Q: What does r2SCAN+rVV10 give for Cd-doped orthorhombic Pbcn HfO2 with 3.12% of cation sites doped and charge-compensating O vacancies on 1.56% of O sites (0 GPa, Hf31CdO63 quasirandom supercell, single configuration)?
A: The average effective coordination number of Cd is 4.9, the average length of bonds to Cd is 2.218 Å, the average effective coordination number of Hf is 5.8, the average length of bonds to Hf is 2.077 Å, the average effective coordination number of O is 2.9 and the average length of bonds to O is 2.080 Å.